DFT results

formula & symmetry & system & method & result \\
\hline
HgZnS$_2$ & No. 156 & ε$_{biax}$ = -3.6% in the (0001) plane & PBEsol & lattice constant a 3.806 Å; lattice constant c 6.759 Å; density 6.465 g/cm³; mean distance to the nearest neighbour 2.346 Å; shortest distance from S to its first shell of neighbours 2.290 Å; longest distance from S to its first shell of neighbours 2.511 Å \\
CuAlI$_3$Br & No. 8 & at 1 GPa & PBE+D3(BJ) & lattice constant a 12.84 Å; lattice constant b 3.865 Å; lattice constant c 6.899 Å; density 5.439 g/cm³; mean distance to the nearest neighbour 2.650 Å; longest distance from Cu to its first shell of neighbours 2.809 Å \\